Computed values

DFT-LDA run on Sc2IrPtIn4 (No. 38), neutral indium vacancy (12-fold site), 24-atom simulation cell, with respect to the elemental phases (remark: doubtful: it includes the strain energy of another functional's geometry) finished: defect formation enthalpy ΔHf = 2.3 eV
r²SCAN run on Ti6NO (No. 148), neutral titanium vacancy, 32-atom simulation cell, with respect to the elemental phases finished: defect formation enthalpy ΔHf = 3.3 eV
optB88-vdW run on Ca4AgCuN2(010) (No. 38), 8.8 Å thin film finished: work function = 3.1 eV
HISS run on Sr2SnS3(001) (No. 15), 11.9 Å thin film finished: calculated direct band gap = 2.700 eV
optPBE-vdW run on NaBiHf2O6 (No. 12), neutral sodium-on-hafnium antisite defect, 30-atom simulation cell, with respect to the elemental phases (remark: doubtful: it includes the strain energy of another functional's geometry) finished: defect formation enthalpy ΔHf = 7.8 eV
GGA-PBEsol run on Ba2AuIn3Al4 (P-4m2) finished: DOS near EF (about ±0.4 eV) = 0.368 states/eV per atom
r²SCAN run on SrMg2Ag9 (No. 12), indium substituting for silver (site 1 of 3), substitution level 1/27 finished: lattice parameter a = 9.722 Å, b = 5.601 Å, cell parameter along the c axis = 9.592 Å, mean distance between the dopant and its 6 nearest neighbours = 2.747 Å, relative variation of the volume per atom = 0.648 %
r2SCAN+rVV10 run on ZrIrGa2 (No. 63) finished: cell volume per atom = 16 Å³/atom